## AsTeSe4 [C2/m], (110) surface
r²SCAN+rVV10 results
surface energy: 0.25 J/m2

## bixbyite In2O3 [Ia-3], interstitial Cl
r²SCAN, against HSE06's band edges results
defect's donor level, below the conduction-band bottom: 0.88 eV
defect's acceptor level, above the valence-band top: 1.81 eV
defect's deepest level, from the nearer band edge: 0.88 eV

## MoZn₃ [No. 221]
DFT (PBEsol) results
volume: 13.8 Å³/atom

## xanthiosite (Ni₃(AsO₄)₂)
r²SCAN+U results
density: 5.35 g/cm³
energy above competing phases: -23 meV/atom
expt.: density = 5.388 g/cm³ (xanthiosite, calculated from X-ray cell)

## (101̄4) Sc₁₇SnB₃₆ surface [No. 166]
DFT (r2SCAN) results
surface energy: 2.83 J/m2

## Cs₄Au [No. 65]
r²SCAN+rVV10 results
density: 2.98 g/cm³
energy above competing phases: 19 meV/atom
cohesive energy: 1.50 eV/atom
states at Fermi level: 0.71 per eV per atom

## Ba₄Nb₁₄O₂₃ [No. 65], Fe in an interstitial position (Feᵢ)
DFT (r2SCAN) results
binding energy of one added Fe atom: -3.28 eV
volume that one added Fe atom takes up: 10.2 Å³
change of the cell's net moment with one Fe atom added: 3.55 μB

## Pd₄Au₅ [No. 139]
DFT (r2SCAN) results
density: 15.96 g/cm³
energy above competing phases: 9 meV/atom
cohesive energy: 3.82 eV/atom
states at Fermi level: 0.41 per eV per atom

## Ba₆Zn₇F₂₆ [No. 12]
r²SCAN+rVV10 results
formation energy: -3.40 eV/atom

## Cs₂TiW₃O₁₂ [No. 166]
DFT (r2SCAN) results
magnetic moment: 0.00 μB/atom

## Cu3GeO4 [Cmcm]
r²SCAN+rVV10 results
volume: 13.4 Å³/atom

## (0 0 1) CePd₇Au₄ surface [No. 2]
RPBE results
adsorption energy of CO by RPBE: -0.94 eV
adsorption energy of COOH by RPBE: 0.08 eV
adsorption energy of CO less that of COOH by RPBE: -1.02 eV